DFT results

[rev-vdW-DF2] paraelectric antimony sulphoiodide in Pnma, neutral S vacancy defect (v_S), cell size N_atoms = 24: calculated max. energy gap near EF = 1.368 eV, calculated E_gap (HOMO-LUMO) = 1.368 eV; vs lab value: undoped SbSI (paraelectric, Pnma): optical gap 1.95 eV (300 K, optical absorption edge)
[optB88-vdW] GaBAs2 in P-4m2, Si substituting for Ga, 10% Si: calculated max. energy gap near EF = 0.353 eV, calculated E_gap (HOMO-LUMO) = 0.000 eV
[r2SCAN meta-GGA] TlYS2 in R-3m, neutral Y antisite on the Tl site (Y_Tl), cell size N_atoms = 28: calculated max. energy gap near EF = 1.819 eV, calculated E_gap (HOMO-LUMO) = 0.000 eV
[mBJ] β-tritin tetranitride: calculated max. energy gap near EF = 1.242 eV, calculated E_gap (HOMO-LUMO) = 1.242 eV; vs lab value: Sn3N4 (γ, spinel, Fd-3m): band gap 1.55 eV